Calculated properties

* monoclinic HfO2 (P21/c), C on O's site next to interstitial Cu, charge -1, on the O site with 4 Hf at 2.14 to 2.25 Å, atom: Cu with 3 O at 1.90 to 2.44 Å, 1 C at 1.92 Å and 5 Hf at 2.57 to 2.81 Å, part of the defect: HSE06 ΔSCF on r2SCAN geometries (remark: such values missed their lab check, which had only other elements) core-level Cu 2p binding-energy shift (relative to Cu on Hf's site at charge -3) 2.88 eV
* zinc-blende GaAs (F-43m), Cu on Ga's site next to O on As's site, charge -1, atom: Cu with 3 As at 2.30 Å, part of the defect: PBEsol ΔSCF on r2SCAN geometries (remark: such values missed their lab check, which had only other elements; one k-point can split like atoms by about 0.3 eV) core-level Cu 2p binding-energy shift (relative to Cu on Ga's site at charge -2) 0.32 eV